Calculated properties

Task: estimate the r2SCAN meta-GGA result for a Ga atom (bonded to 4 O; 3.20 Å from the defect) at an O vacancy holding one H (charge -1; as H on metal; the missing O was bonded to 3 In and 1 Ga; nearest metals Ga at 1.7 Å, In at 1.9 Å, In at 2.4 Å, In at 2.5 Å and In at 3.6 Å) in amorphous In-Ga-O with In:Ga = 3:1 (remark: such values missed their lab check; a learned potential made the glass; it may ionize in a larger cell; metals trap two of the electrons, and in HSE06 such forms are almost never as stable as charge +1; the sign means little, as η is near 1).
Answer: ⁷¹Ga quadrupolar coupling constant C_Q -19.8 MHz and asymmetry parameter η of the electric field gradient tensor 0.90